Simulation summary

compound & symmetry & case & functional & remark & substitution energy E_sub [eV] \\
\hline
tetragonal Zr2MoRh & P4/mmm & Nb at the Mo position (Nb_Mo), 1/8 substitution & MACE-MPA-0 (machine-learned potential) & - & 0.24 \\
orthorhombic Ag2O3 (silver(III) oxide) & Fdd2 & Cr at the Ag position (Cr_Ag), 1/12 substitution & r²SCAN & doubtful & -4.90 \\
tetragonal CdF2 (cadmium fluoride) & P42/mnm & Zn at the Cd position (Zn_Cd), 1/8 substitution & LDA & doubtful: it includes the strain energy of another functional's geometry & -0.49 \\
hexagonal ZrNb5N6 & P-6m2 & O at the N position (O_N) (site 1 of 3), 1/24 substitution & HSE06 & doubtful: it includes the strain energy of another functional's geometry & -1.15 \\
tetragonal TiTaSn4 & I4/mcm & Mo at the Ti position (Mo_Ti), 1/4 substitution & MS0 & doubtful: it includes the strain energy of another functional's geometry & 1.20 \\
rhombohedral InGaAs2 & R-3m & Si at the Ga position (Si_Ga), 1/7 substitution & PBEsol & - & 0.15 \\
tetragonal HgZnSe2 & P-4m2 & Ag at the Zn position (Ag_Zn), 1/8 substitution & r²SCAN+SOC & doubtful: it includes the strain energy of another functional's geometry & 1.86 \\
orthorhombic NaHCN2 & Pbcm & Ga at the C position (Ga_C), 1/8 substitution & HSE06 & - & 3.96 \\
HfZr3STe7 & P3m1 & Y substituting for Hf, 1 in 4 & rVV10 & - & -0.88 \\
rhombohedral Ti5In2N3 & R-3m & Pb at the In position (Pb_In), 1/8 substitution & r²SCAN+rVV10+SOC & doubtful: it includes the strain energy of another functional's geometry & 0.78 \\
RbK2P & Fm-3m & Bi substituting for P, 1 in 8 & rMS-RPBEl & - & -0.57 \\
cubic AuAg7 & Fm-3m & Pt at the Ag position (Pt_Ag) (next to 12 Ag), 1/28 substitution & r²SCAN+SOC & - & 0.00 \\